Computed values

[LAK on r2SCAN geometries] Ce_Mg-doped MgZnO2 (Pmc21) at 6.25% site fraction, 1.3×10²¹ Ce/cm³, periodically doped ordered alloy, neutral impurities, r2SCAN cell parameters from before doping, excluding SOC (remark: the same calculation in HSE06 missed its lab check): Burstein–Moss shift ΔEBM (undoped host, rigid bands, same electron concentration) = 1.094 eV, optical effective mass for the same electron doping modeled by a rigid Fermi-level shift in the undoped host = 0.505 m_e, unscreened plasma frequency ħω_p (rigid-band model of the undoped host, same electron density) = 1.90 eV
[TASK on r2SCAN geometries] ZnTe (space group F-43m) doped with Sb to 1.1×10²¹ cm⁻³ (6.25% substitution of Te), periodic dopant array, charge state q = 0, cell fixed to the undoped r2SCAN+rVV10 lattice, no SOC (remark: the same calculation in HSE06 missed its lab check): Moss–Burstein shift from rigid-band doping of the pure host to the same hole concentration = 0.452 eV, rigid-band m*_opt of the dopant-free host at matched hole concentration = 0.537 m_e, rigid-band unscreened plasma energy of the pristine host at equal hole density = 1.69 eV
[LAK on r2SCAN geometries] InGaZnO4 (R3m) with Te on 11.1% of the In sites (1.4×10²¹ cm⁻³), crystal with Ga and Zn in separate layers, periodic array of neutral dopants, at the undoped r2SCAN lattice, site symmetry m, no spin-orbit coupling (remark: the same calculation in HSE06 missed its lab check; another form is close in energy, and other methods may prefer it): Burstein–Moss shift ΔEBM (undoped host, rigid bands, same electron concentration) = 1.323 eV, optical effective mass for the same electron doping modeled by a rigid Fermi-level shift in the undoped host = 0.466 m_e, unscreened plasma frequency ħω_p (rigid-band model of the undoped host, same electron density) = 2.01 eV
[LAK on r2SCAN+rVV10 geometries] zinc-doped γ-InSe, R3m, with Zn substituting for 6.25% of the In atoms (1.1×10²¹ /cm³), bulk, supercell with neutral dopants, site next to 3 Se and 1 In in the lower (−z) half-layer, fixed undoped r2SCAN+rVV10 lattice, Wyckoff site symmetry 3m, spin-orbit coupling omitted (remark: the same calculation in HSE06 missed its lab check; another form is close in energy, and other methods may prefer it): Moss–Burstein shift from rigid-band doping of the pure host to the same hole concentration = 0.878 eV, rigid-band m*_opt of the dopant-free host at matched hole concentration = 0.677 m_e, rigid-band unscreened plasma energy of the pristine host at equal hole density = 1.47 eV
[LAK on r2SCAN+rVV10 geometries] γ-InSe (R3m) doped with Br on 2% of the Se sites (3.4×10²⁰ cm⁻³), bulk layered crystal, charge-neutral dopants in a periodic supercell, site adjacent to 3 In (upper half of its layer in z), lattice of the undoped host from r2SCAN+rVV10, local symmetry 3m, spin-orbit omitted (remark: the same calculation in HSE06 missed its lab check; another form is close in energy, and other methods may prefer it): Burstein–Moss shift ΔEBM (undoped host, rigid bands, same electron concentration) = 0.696 eV, optical effective mass for the same electron doping modeled by a rigid Fermi-level shift in the undoped host = 0.321 m_e, unscreened plasma frequency ħω_p (rigid-band model of the undoped host, same electron density) = 1.21 eV
[TASK on r2SCAN geometries] ZnO (P63mc) with Hf on 6.25% of the Zn sites (2.6×10²¹ cm⁻³), periodic array of neutral dopants, at the undoped r2SCAN lattice, site symmetry 3m, no spin-orbit coupling (remark: the same calculation in HSE06 missed its lab check; another form is close in energy, and other methods may prefer it): Burstein–Moss shift ΔEBM (undoped host, rigid bands, same electron concentration) = 2.733 eV, optical effective mass for the same electron doping modeled by a rigid Fermi-level shift in the undoped host = 0.668 m_e, unscreened plasma frequency ħω_p (rigid-band model of the undoped host, same electron density) = 3.31 eV
[LAK on r2SCAN geometries] N-doped ZnSe (F-43m, 3.4×10²⁰ cm⁻³, 1.56% of Se sites substituted), periodic charge-neutral doping, pristine r2SCAN lattice constants, SOC not included (remark: the same calculation in HSE06 missed its lab check): Moss–Burstein shift from rigid-band doping of the pure host to the same hole concentration = 0.178 eV, rigid-band m*_opt of the dopant-free host at matched hole concentration = 0.702 m_e, rigid-band unscreened plasma energy of the pristine host at equal hole density = 0.821 eV
[LAK on r2SCAN geometries] Sn-doped InSb (F-43m, 2.3×10²⁰ cm⁻³, 1.56% of In sites substituted), periodic dopant array, charge state q = 0, cell fixed to the undoped r2SCAN+rVV10 lattice, no SOC (remark: the same calculation in HSE06 missed its lab check): Burstein–Moss shift ΔEBM (undoped host, rigid bands, same electron concentration) = 0.809 eV, optical effective mass for the same electron doping modeled by a rigid Fermi-level shift in the undoped host = 0.165 m_e, unscreened plasma frequency ħω_p (rigid-band model of the undoped host, same electron density) = 1.37 eV